Calculated properties

Q: What does DFT (PBE) give for the (111) face of CaF2-type nickel disilicide (9.3 Å thick layer)?
A: The mean density of states in a window of roughly ±0.2 eV centred on E_F is 0.316 states/eV per atom.